r²SCAN predicts that Fe2Ni3 (C2/m, No. 12) has an equilibrium crystal shape (ECS) elongation of 1.02, a Wulff shape flatness of 1.009, a ⟨γ⟩_Wulff of 2.32 J m⁻², a nanoparticle formation energy (size 5 nm) of 0.131 eV atom⁻¹ and a degree of sphericity of the equilibrium crystal habit of 0.94. r²SCAN predicts that Co4Fe (I4/m, No. 87) has an equilibrium crystal shape (ECS) elongation of 1.01, a Wulff shape flatness of 1, a ⟨γ⟩_Wulff of 2.60 J m⁻², a nanoparticle formation energy (size 5 nm) of 0.148 eV atom⁻¹ and a degree of sphericity of the equilibrium crystal habit of 0.95. r2SCAN+rVV10 predicts that Al3Y5 (P63/mcm, No. 193) has an equilibrium crystal shape (ECS) elongation of 1, a Wulff shape flatness of 1.13, a percentage area of the main crystallographic form in the equilibrium habit of 21 %, a ⟨γ⟩_Wulff of 1.206 J m⁻², a nanoparticle formation energy (size 5 nm) of -0.080 eV atom⁻¹ and a degree of sphericity of the equilibrium crystal habit of 0.98. r²SCAN predicts that NbNiO6Sr2 (I4/m, No. 87) has an equilibrium crystal shape (ECS) elongation of 1. r²SCAN predicts that AlPd2 (Pnma, No. 62) has an equilibrium crystal shape (ECS) elongation of 1.02, a Wulff shape flatness of 1.04, a percentage area of the main crystallographic form in the equilibrium habit of 21 %, a ⟨γ⟩_Wulff of 1.67 J m⁻², a nanoparticle formation energy (size 5 nm) of -0.641 eV atom⁻¹ and a degree of sphericity of the equilibrium crystal habit of 0.96. r2SCAN+rVV10 gives NiTe (nickel(II) telluride) (R-3m, No. 166) (remark: with most of the surface rearranged) an equilibrium crystal shape (ECS) elongation of 1, a Wulff shape flatness of 1.78, a percentage area of the main crystallographic form in the equilibrium habit of 44 %, a ⟨γ⟩_Wulff of 0.45 J m⁻², a nanoparticle formation energy (size 5 nm) of -0.100 eV atom⁻¹ and a degree of sphericity of the equilibrium crystal habit of 0.86. r2SCAN+rVV10 gives BiBrO2Sn (I4mm, No. 107) an equilibrium crystal shape (ECS) elongation of 1 and a percentage area of the main crystallographic form in the equilibrium habit of 35 %. r²SCAN gives Ba2O4Ta (I4/mmm, No. 139) an equilibrium crystal shape (ECS) elongation of 1, a Wulff shape flatness of 1.78, a percentage area of the main crystallographic form in the equilibrium habit of 43 %, a ⟨γ⟩_Wulff of 0.61 J m⁻², a nanoparticle formation energy (size 5 nm) of -2.965 eV atom⁻¹ and a degree of sphericity of the equilibrium crystal habit of 0.87.